DFT results

| Crystal | System | Functional | Remark | a_iso(¹¹⁹Sn) [MHz] | Axial component b of the tin-119 hyperfine tensor (A∥ = A_iso + 2b) [MHz] |
|---|---|---|---|---|---|
| cassiterite (stannic oxide) | Co-on-Sn substitution (Co_Sn), charge +1, spin 1, about C2v symmetry, nucleus: Sn with 6 O at 2.03 to 2.28 Å, 3.92 Å from the atom with the most spin, mean of 2 alike | r²SCAN on HSE06 geometries | the ground state is unsure; the isotropic part lacks core polarization | 46.0 | 2.37 |